Calculated properties

1. NbMo2Se6 (space group Cm), ultrathin sheet, layer number N = 1: HSEsol work function φ 5.7 eV
2. Pb3Nb2O8 (space group R-3m): TM enthalpy of formation -2.0 eV per atom
3. Hf2Ti2CrN4 (space group Cm): DFT-r2SCAN mean atomic volume 11 Å³ per atom
4. MgZrIrAl (space group F-43m), (110) surface, 6.8 Å film: DFT-HSE06 theoretical band-gap energy 0.0 eV
5. Cr2ZnC (space group P63/mmc), neutral point defect V_Zn, 32-atom simulation cell, with respect to the elemental phases: DFT-PBEsol (remark: doubtful) ΔE_f 2.5 eV
6. Pb3Sn2Se2Te3 (space group R3m): vdW-DF-cx (remark: doubtful: it includes the strain energy of another functional's geometry) enthalpy of formation -0.4 eV per atom
7. Sc4Au2CuGa(11-20) surface (space group R-3m), 7.0 Å thick film: DFT-HSE06 (remark: doubtful: it includes the strain energy of another functional's geometry) surface energy γ 1.3 J m-2
8. Pt3In (space group P63/mmc), neutral point defect Pt_In, 24-site supercell: DFT-HSE06 mean density of states in a window of roughly ±0.4 eV centred on E_F 0.744 states/eV per atom